## CrBrI2 [#38]
rev-vdW-DF2+U results
remark: not the ground state; doubtful: it includes the strain energy of another functional's geometry
relative total energy (Ama2 phase taken as zero): -0.110 meV atom⁻¹